First-principles data

Q: What does r²SCAN give for LaThN2 (P63/mmc)?
A: The max. atomic moment is 0.13 μ_B, the μ0M is 0.09 T and the modulus of the electron spin polarization P(EF) is 16 %.

Q: What does r²SCAN+rVV10 give for Bi2EuPb2 (P-3m1, trigonal) (remark: the magnetic order is undecided)?
A: The max. atomic moment is 6.91 μ_B, the μ0M is 0.45 T, the modulus of the electron spin polarization P(EF) is 55 % and the energy gain of the FM state over the most stable alternative spin configuration is 1 meV per magnetic atom.

Task: estimate the r²SCAN result for CoSc2Tc (Fm-3m, cubic).
Answer: max. atomic moment 1.36 μ_B, μ0M 0.00 T, modulus of the electron spin polarization P(EF) 0.0 % and energy gain of the FM state over the most stable alternative spin configuration -175 meV per magnetic atom

Q: What does r²SCAN give for CuFe3Pd2Sb3 (Pm, monoclinic)?
A: The max. atomic moment is 3.06 μ_B, the μ0M is 0.25 T, the modulus of the electron spin polarization P(EF) is 5 % and the energy gain of the FM state over the most stable alternative spin configuration is -46 meV per magnetic atom.

Q: What does r²SCAN give for FeGa2 (Fddd, orthorhombic)?
A: The max. atomic moment is 2.18 μ_B, the μ0M is 0.00 T and the energy gain of the FM state over the most stable alternative spin configuration is -213.3 meV per magnetic atom.

Q: What does r²SCAN give for CoLaNi3Zn (P-6m2, hexagonal)?
A: The max. atomic moment is 1.69 μ_B, the μ0M is 0.27 T and the modulus of the electron spin polarization P(EF) is 41 %.

Q: What does r²SCAN give for Tl-1201 (TlSr2CuO5) (P4/mmm)?
A: The max. atomic moment is 0.08 μ_B, the μ0M is 0.01 T and the modulus of the electron spin polarization P(EF) is 30 %.

Q: What does r²SCAN give for B2CCo2La (I4/mmm, tetragonal)?
A: The max. atomic moment is 1.21 μ_B, the μ0M is 0.00 T, the modulus of the electron spin polarization P(EF) is 0.0 % and the energy gain of the FM state over the most stable alternative spin configuration is -43 meV per magnetic atom.

Q: What does r²SCAN give for NpSb (Fm-3m, cubic)?
A: The max. atomic moment is 3.80 μ_B and the modulus of the electron spin polarization P(EF) is 56 %.
In the lab, it shows an ordered moment of 2.5 μB (for Np, 4.2 K).

Task: estimate the r²SCAN+rVV10 result for AuThTe (P4/nmm).
Answer: max. atomic moment 0.05 μ_B, μ0M 0.02 T, modulus of the electron spin polarization P(EF) 12 % and energy gain of the FM state over the most stable alternative spin configuration 0.0 meV per magnetic atom

Task: estimate the r²SCAN+rVV10 result for AsLaLu (I4/mmm, tetragonal) (remark: the magnetic order is undecided).
Answer: max. atomic moment 0.20 μ_B, μ0M 0.00 T, modulus of the electron spin polarization P(EF) 0.0 % and energy gain of the FM state over the most stable alternative spin configuration -2.6 meV per magnetic atom

Task: estimate the r²SCAN result for Ir2Ni2OsPt (P4/mmm, tetragonal).
Answer: max. atomic moment 0.81 μ_B, μ0M 0.31 T, modulus of the electron spin polarization P(EF) 35 % and energy gain of the FM state over the most stable alternative spin configuration 12 meV per magnetic atom